{"formula": "Cr3RhS6", "sg": "R-3, No. 148", "xc": "r2SCAN", "bulk modulus B_0 [GPa]": 82}
{"formula": "SrTiTeO6", "sg": "P-31c, No. 163", "xc": "r2SCAN", "bulk modulus B_0 [GPa]": 103}
{"formula": "SiBr3", "sg": "C2/m", "xc": "r2SCAN+rVV10", "bulk modulus B_0 [GPa]": 9}
{"formula": "Sc6TiIn5", "sg": "Cmmm, No. 65", "xc": "r2SCAN", "bulk modulus B_0 [GPa]": 74}
{"formula": "Sc12Mg3Zr", "sg": "P4/mmm, No. 123", "xc": "r2SCAN", "bulk modulus B_0 [GPa]": 54}
{"formula": "HfFe", "sg": "Pm-3m, No. 221", "xc": "r2SCAN", "bulk modulus B_0 [GPa]": 157}
{"formula": "Ag2PdCr2O6", "sg": "C2/m, No. 12", "xc": "r2SCAN+U", "bulk modulus B_0 [GPa]": 123}
{"formula": "SrNiRuB2", "sg": "I-4m2", "xc": "r2SCAN", "bulk modulus B_0 [GPa]": 101}
{"formula": "Hg2V2O7", "sg": "Pnma", "xc": "r2SCAN", "bulk modulus B_0 [GPa]": 105}
{"formula": "NbPdPtAl", "sg": "P4mm", "xc": "r2SCAN", "bulk modulus B_0 [GPa]": 207}
{"formula": "Mg3Pt12Sb", "sg": "P4/mmm, No. 123", "xc": "r2SCAN", "bulk modulus B_0 [GPa]": 208}
{"formula": "Ag4Al7", "sg": "C2/m, No. 12", "xc": "r2SCAN", "bulk modulus B_0 [GPa]": 100}
{"formula": "Zn3In2Te6", "sg": "R3", "xc": "r2SCAN+rVV10", "bulk modulus B_0 [GPa]": 37}
{"formula": "Ta2CoP", "sg": "P21/m, No. 11", "xc": "r2SCAN", "bulk modulus B_0 [GPa]": 251}
{"formula": "rubidium sesquioxide", "sg": "Fdd2, No. 43", "xc": "r2SCAN", "bulk modulus B_0 [GPa]": 27}
{"formula": "La2FePt3Ge4", "sg": "P-4m2, No. 115", "xc": "r2SCAN", "bulk modulus B_0 [GPa]": 127}